Simulation summary

r²SCAN predicts that an O vacancy close to the interface between SiO2 and 4H-SiC(1-100) (2.0 Å into the amorphous SiO2 from interface 1, at a site bonded to 2 Si) (remark: one site in one model; one charge is only metastable; a nearby site is lower; a lower state of another sort isn't counted; the carrier is trapped on other atoms nearby; the same calculation in HSE06 missed its lab check) has a thermodynamic transition level ε(0/-1) relative to the 4H-SiC valence band maximum of 2.81 eV and a thermodynamic transition level ε(-1/-2) relative to the 4H-SiC valence band maximum of 3.92 eV.